amorphous SiO₂ with 4.1 OH per 100 Å² of surface, reaction O-[C4H12NSi]* + HfCp(OMe)3 → O-Hf(C5H5)(OMe)2* + [C4H12NSi]OMe (HfCp(OMe)3 = (cyclopentadienyl)trimethoxohafnium) at a full inhibitor layer of bis(dimethylamino)dimethylsilane (bound by SiMe2(NMe2)2 + H* → SiC4H12N* + C2H7N; 2.1 per nm²), less one molecule per cell,, supercell area 1.45 nm², p_gas = 10 Pa | transition-state theory on rev-vdW-DF2//r2SCAN+rVV10 (remark: not checked against measurements; from a constrained structure, not a true saddle; one patch of a glass that a learned potential made; the reference layer relaxed to a lower form; the slab has a lower form; with estimated vibrations) | log10 of the rate constant of the reaction from the adsorbed state in s⁻¹ (250 °C): -6.5
amorphous Si₃N₄ surface with 4.3 NH₂ nm⁻² and 4.3 NH nm⁻², reaction [C6H5S]* + HfCl4 → Cl* + [C6H5S]HfCl3 at a full inhibitor layer of benzenethiol (bound by PhSH + NH2* → C6H5S* + NH3; 3.4 per nm²), less one molecule per cell,, supercell area 1.16 nm², p_gas = 10 Pa | transition-state theory on ωB97M-V//r2SCAN+rVV10 (remark: not checked against measurements; an unconfirmed saddle; its edge-sharing tetrahedra may be unusually reactive; one patch of a glass that a learned potential made; the slab has a lower form; with estimated vibrations) | log10 of the rate constant of the reaction from the adsorbed state in s⁻¹ (250 °C): -5.3
clean Ru(0001), reaction MoCl5 → MoCl5* (between the inhibitors) at a full inhibitor layer of butanal (bound by butanal → C4H7O* + ½ H2; 3.8 per nm²), supercell area 1.57 nm², p_gas = 10 Pa | transition-state theory on rev-vdW-DF2//r2SCAN+rVV10 (remark: not checked against measurements; from a constrained structure, not a true saddle; the adsorbed precursor is ionized, so this holds only at about one per cell; the top may be a constrained point on the way into the layer; with estimated vibrations) | log10 of the rate constant of the reaction from the adsorbed state in s⁻¹ (400 °C): 10.4
amorphous HfO₂ with 6.7 OH per 100 Å² of surface, reaction O-H* + HfCpCl3 → O-HfCl3* + CpH (HfCpCl3 = trichloro(cyclopentadienyl)hafnium) at a full inhibitor layer of (dimethylamino)trimethylsilane (bound by SiMe3(NMe2) + H* → SiC3H9* + C2H7N; 2.5 per nm²), less one molecule per cell,, supercell area 1.19 nm², p_gas = 10 Pa | transition-state theory on rev-vdW-DF2//r2SCAN+rVV10 (remark: not checked against measurements; one patch of a glass that a learned potential made; with estimated vibrations) | log10 of the rate constant of the reaction from the adsorbed state in s⁻¹ (250 °C): 3.4
amorphous Al₂O₃ with 7.2 OH per 100 Å² of surface, reaction MoCl5 → MoCl4* + Cl* at a full inhibitor layer of trichloro(propyl)silane (bound by Si(nPr)Cl3 + H* → SiC3H7Cl2* + HCl; 2.7 per nm²), supercell area 1.11 nm², p_gas = 10 Pa | transition-state theory on HSE06-D3(BJ)//r2SCAN+rVV10 (remark: not checked against measurements; from a constrained structure, not a true saddle; one patch of a glass that a learned potential made; the slab has a lower form; with estimated vibrations) | log10 of the rate constant of the reaction from the adsorbed state in s⁻¹ (400 °C): -2.4
clean W(110), reaction HfCp(NMe2)3 → Hf(C5H5)(NMe2)2* + NMe2* (HfCp(NMe2)3 = (cyclopentadienyl)tris(dimethylamido)hafnium) at a full inhibitor layer of pyrrole (bound by pyrrole → C4H4N* + ½ H2; 4.7 per nm²), less one molecule per cell,, supercell area 1.48 nm², p_gas = 10 Pa | transition-state theory on optB88-vdW//r2SCAN+rVV10 (remark: not checked against measurements; from a constrained structure, not a true saddle; the inhibitors move aside, over an unknown barrier; with estimated vibrations) | log10 of the rate constant of the reaction from the adsorbed state in s⁻¹ (250 °C): -15.7
clean Cu(111), reaction Hf(NMe2)4 → C8H23HfN4* + H* (by C-H scission; Hf(NMe2)4 = tetrakis(dimethylamido)hafnium) at a full inhibitor layer of hexanethiol (bound by HexSH → C6H13S* + ½ H2; 6.1 per nm²), supercell area 1.48 nm², p_gas = 10 Pa | transition-state theory on rev-vdW-DF2//r2SCAN+rVV10 (remark: not checked against measurements; a surface atom is drawn up, over an unknown barrier; an inhibitor lifts off the surface, over an unknown barrier; from a constrained structure, not a true saddle; includes a rearrangement of the surface; with estimated vibrations) | log10 of the rate constant of the reaction from the adsorbed state in s⁻¹ (250 °C): -25.8
TiN(100) (clean surface), reaction Ru(tmm)(CO)3 → Ru(tmm)(CO)2* + CO* (Ru(tmm)(CO)3 = tricarbonyl(trimethylenemethane)ruthenium) at a full inhibitor layer of ethanethiol (bound by EtSH → C2H5S* + ½ H2; 5.0 per nm²), supercell area 1.78 nm², p_gas = 10 Pa | transition-state theory on optB88-vdW//r2SCAN+rVV10 (remark: not checked against measurements; a higher saddle may lie on the way; from a constrained structure, not a true saddle; its electronic state is in doubt; with estimated vibrations) | log10 of the rate constant of the reaction from the adsorbed state in s⁻¹ (250 °C): -5.8